Crystal, Symmetry, Theory, Remark, Highest Γ-point phonon frequency [1/cm]
SnGe2, "Pnnm, no. 58", PBEsol, without LO-TO splitting, 211